Calculated properties

TiNb7 [I4/mmm] was studied in LDA, where its cell volume per atom equals 17 Å^3/atom.
A dilute Y solute in W [Pm-3n] was studied in r2SCAN, where its enthalpy of solution of Y substituting for W equals 2.75 eV, its enthalpy of solution of Y substituting for W at the solubility limit equals 2.75 eV and its volume change per Y atom substituting for W equals 7.1 Å³.
Within HSE06, Ba4ZrTi3O12 [I4mm] is found to have a theoretical band gap of 3.5 eV.
Within r²SCAN+D4, a Sb5Se5S2(101) slab [C2/m] is found to have a surface energy γ of 0.2 J/m^2.